Task: estimate the PBE result for the (110) surface of chalcopyrite CuInS2 in I-42d (7.9 Å film).
Answer: ionization potential 5.1 eV
Experimentally, CuInS2 (I-42d) has an ionisation energy of 5.05 eV.

Q: What does r²SCAN give for Ta3Nb2WC6 in P-62m?
A: The volume is 11 Å³ per atom.

Q: What does PBE give for the Zr2TaC3 (001) surface in I4/mmm (6.9-Å-thick slab)?
A: The density of states within about 0.2 eV of the Fermi level is 0.282 states/eV per atom.

Task: estimate the optB88-vdW result for an atomically thin sheet of Ti5AlI2 in I4/mmm (1 ML).
Answer: work function 3.8 eV